DFT results

Task: estimate the DFT (r2SCAN) result for a (100)-oriented Ni4Zn3Ge surface (I4/mmm) (7.7 Å thick film).
Answer: work function 4.7 eV

Task: estimate the MACE-MPA-0 (machine-learned potential) result for Rb2Hg2SnI4 (I4/mmm).
Answer: lowest optical phonon at the zone centre (negative if imaginary) 12.90 cm⁻¹

Q: What does DFT-PBEsol give for TiAuAl (P-6m2)?
A: The lowest optical phonon at the zone centre (negative if imaginary) is 100.7 cm⁻¹.

Task: estimate the hybrid DFT (HSE06) result for Vac_Ti⁰ (next to 6 Ge, 3 Ni and 1 Pt) in Ti3Pt2NiGe3 (P3m1) (36-atom host supercell).
Answer: computed widest gap near the Fermi level 0.806 eV and computed gap between filled and empty levels 0.000 eV

Q: What does DFT (LDA) give for Ti_P in AgCu2PS4 (Pmn21) (substituted fraction x = 1/4)?
A: The computed widest gap near the Fermi level is 1.279 eV and the computed gap between filled and empty levels is 0.000 eV.

Q: What does hybrid DFT (HSE06) give for Sc6Ru3Ir2 (Immm)?
A: The volume is 18 Å³ per atom.

Task: estimate the DFT-PBEsol result for Ga_As⁰ in ordered Ga0.5Al0.5P0.5As0.5 (Pmm2) (32-atom supercell, referenced to the pure elements).
Answer: defect formation energy 2.6 eV

Q: What does HSE06+D3(BJ) give for Bi_Se in Au2SeCl2 (P-1) (16.7% Bi-doped)?
A: The computed widest gap near the Fermi level is 0.471 eV and the computed gap between filled and empty levels is 0.000 eV.

Q: What does SevenNet-0 (machine-learned potential) give for the (010) surface of RuIrCo4 (Amm2) (5.2 Å film)?
A: The surface energy is 2.7 J/m².

Task: estimate the DFT (r2SCAN) result for a (100)-oriented Ta2Nb surface (I4/mmm) (11.5 Å thick film).
Answer: work function 3.7 eV

Q: What does DFT-PBEsol give for ScMnPb (P4/nmm)?
A: The net moment is 0.8 μB per atom.

Task: estimate the DFT (r2SCAN) result for La substituting for Nb in B-Nb2O5 (C2/c) (1 in 8).
Answer: net spin moment of the cell 2 μB and largest spin moment on one atom 1.094 μB

Task: estimate the r2SCAN+SOC result for Zn_In in Au5InGe (P4/mmm) (substituted fraction x = 1/4).
Answer: density of states within about 0.4 eV of the Fermi level 0.309 states/eV per atom

Task: estimate the r2SCAN+D3(BJ)-ATM result for SrLaCuTe3 (P21/m).
Answer: mean electron mass 0.47 electron masses

Q: What does hybrid DFT (HSE06) give for a (100)-oriented Hf4Rh3Zn surface (I4/mmm) (6.9 Å thick film)?
A: The computed band gap is 0.0 eV.

Q: What does vdW-DF3-opt2 give for a nanosheet of TiSnPtSe6 (P312) (1L)?
A: The electron affinity is 5.6 eV.

Q: What does DFT-PBEsol give for Pb2CdS2Se (I4/mmm)?
A: The density of states within about 0.4 eV of the Fermi level is 0.137 states/eV per atom.

Task: estimate the MGGAC result for a (001)-oriented beryllium diphosphide surface (P41212) (17.0 Å thick film).
Answer: ionization potential 5.9 eV

Task: estimate the DFT-PBEsol result for Vac_Sm⁰ in KNaSmNbO5 (P4/nmm) (36-atom supercell, referenced to the pure elements).
Answer: defect formation energy 10.5 eV

Q: What does hybrid DFT (HSE06) give for Co2AlSi2 (P-3m1) (remark: doubtful: it includes the strain energy of another functional's geometry)?
A: The energy of formation is -0.4 eV per atom.

Task: estimate the MS1 result for YPd2Si (P63/mmc).
Answer: density of states within about 0.4 eV of the Fermi level 0.449 states/eV per atom

Task: estimate the DFT-PBEsol result for Pd4Ni (I4/mmm) (remark: doubtful: two programs disagree under PBEsol).
Answer: net moment 0.4 μB per atom

Q: What does MS0 give for the (110) surface of Ba4SrAu (P21/m) (10.6 Å film) (remark: doubtful: it includes the strain energy of another functional's geometry)?
A: The surface energy is 0.3 J/m².

Task: estimate the DFT (r2SCAN) result for La4Pt3AuGe8 (Cm).
Answer: energy of formation -1.0 eV per atom

Task: estimate the HSEsol result for a (110)-oriented Zr4NbZn5 surface (P4/mmm) (7.1 Å thick film).
Answer: work function 4.2 eV

Q: What does DFT (r2SCAN) give for a (11-20)-oriented ordered BaPd3Ga0.5Al0.5 surface (R-3) (10.0 Å thick film) (remark: doubtful: it includes the strain energy of another functional's geometry)?
A: The surface energy is 1.1 J/m².

Task: estimate the DFT (r2SCAN) result for the (101) surface of Zr2Ta2Rh (I4/mmm) (9.7 Å film).
Answer: surface energy 2.3 J/m²

Task: estimate the SOGGA result for Hf3Co (Cmcm).
Answer: density of states within about 0.4 eV of the Fermi level 1.192 states/eV per atom

Task: estimate the r2SCAN+D3(BJ) result for Zn substituting for Ga (site 4 of 4) in Ga4SeS3 (P-6m2) (1 in 24).
Answer: lattice constant a 3.635 Å, lattice constant c 30.94 Å, mean distance from the doped site to its 4 nearest neighbours 2.353 Å and change in volume per atom -0.748 %

Q: What does DFT (r2SCAN) give for TaW3N4 (C2)?
A: The mean distance from W to its 6 nearest neighbours is 2.203 Å and the mean distance from Ta to its 6 nearest neighbours is 2.190 Å.

Task: estimate the BLYP result for Vac_Se⁰ (6-fold site) in a sheet of In3Se4 (28-atom supercell, In-rich conditions).
Answer: defect formation energy 0.2 eV

Q: What does rVV10 give for Cu_Zn in zinc bromide (P42/nmc) (substituted fraction x = 1/8)?
A: The net spin moment of the cell is 1 μB and the largest spin moment on one atom is 0.398 μB.